First-principles data

Na3CoO2 (P42/mnm) by DFT-LDA -> magnetic moment per atom 0.33 μB/atom
orthorhombic Ca$_{5}$Ir$_{3}$S$_{4}$O$_{8}$ (Amm2, no. 38) by vdW-DF-cx -> magnetic moment per atom 0.02 μB/atom
tetragonal Ti$_{4}$CrN$_{4}$ (I4/m, no. 87) by DFT-LDA -> magnetic moment per atom 0.04 μB/atom
orthorhombic MnCoAlB$_{2}$(010) surface (Amm2, no. 38), film 7.2 angstroms in thickness by DFT (PBEsol) -> magnetic moment per atom 0.21 μB/atom
trigonal BaIrGeO$_{6}$(11-20) surface (P312, no. 149), film 5.1 angstroms in thickness by r2SCAN meta-GGA (remark: not the ground state; doubtful) -> magnetic moment per atom 0.11 μB/atom
L21 MnCo$_{2}$Al(110) surface, film 9.9 angstroms in thickness by r2SCAN meta-GGA -> magnetic moment per atom 1.29 μB/atom
β-RbCrCl$_{3}$(100) surface (C2/m, no. 12), film 12.0 angstroms in thickness by r2SCAN meta-GGA (remark: not the ground state) -> magnetic moment per atom 0.80 μB/atom
Ir3Co4Pt (P4mm), (110) surface, 7.5 Å film by HSE06 hybrid DFT -> magnetic moment per atom 1.48 μB/atom
Cr2GaC (R-3m), (11-20) surface, 8.5 Å film by HSE06 hybrid DFT -> magnetic moment per atom 1.19 μB/atom
orthorhombic MnFeGe(010) surface (Pmmn, no. 59), film 7.5 angstroms in thickness by DFT (PBEsol) -> magnetic moment per atom 1.69 μB/atom
orthorhombic PtCo$_{4}$Ni$_{3}$ (Pmm2, no. 25) by DFT (PBEsol) -> magnetic moment per atom 1.13 μB/atom
tetragonal Cs$_{2}$NiCl$_{5}$(100) surface (I4mm, no. 107), film 7.2 angstroms in thickness by r2SCAN+rVV10 -> magnetic moment per atom 0.12 μB/atom
alpha-manganous sulfate by PBEsol0 -> magnetic moment per atom 0.83 μB/atom
Ti2CrCN2 (Immm) by r2SCAN+rVV10 -> magnetic moment per atom 0.40 μB/atom
orthorhombic Ru$_{4}$CoNi$_{3}$ (Imm2, no. 44) by DFT (PBEsol) -> magnetic moment per atom 0.13 μB/atom
silver nickel oxide, (001)-cut slab, ~7 Å thick, indexed on the ordered crystal's axes, outermost Ag replaced by Na by HSE06 hybrid DFT (remark: doubtful: the run may have ended in a false, metastable or unconverged electronic or spin state) -> magnetic moment per atom 0.08 μB/atom
CaMgCo3O8 (Cm) by DFT (PBEsol) -> magnetic moment per atom 0.23 μB/atom
monoclinic FeRu$_{5}$Sn$_{6}$ (C2/m, no. 12) by HSE06 hybrid DFT -> magnetic moment per atom 0.52 μB/atom
Fe4CoPd2Ni (I4/mmm) by HISS -> magnetic moment per atom 1.99 μB/atom
trigonal Cu$_{2}$FeAlO$_{4}$(10-10) surface (P-3m1, no. 164), film 4.9 angstroms in thickness by DFT (PBEsol) (remark: doubtful: the run may have ended in a false, metastable or unconverged electronic or spin state) -> magnetic moment per atom 0.38 μB/atom
tetragonal TiAlIr$_{2}$Co$_{8}$ (P-4m2, no. 115) by revTPSS (remark: doubtful) -> magnetic moment per atom 1.10 μB/atom
rhombohedral NiPtO$_{3}$(11-20) surface (R-3, no. 148), film 5.1 angstroms in thickness by HSE06 hybrid DFT (remark: not the ground state) -> magnetic moment per atom 0.40 μB/atom
V4AlSe8 (F-43m), (001) surface, 10.1 Å film by DFT (PBEsol) -> magnetic moment per atom 0.37 μB/atom
orthorhombic Cu$_{2}$NiO$_{3}$ (Pmmn, no. 59) by HSEsol (remark: not the ground state) -> magnetic moment per atom 0.67 μB/atom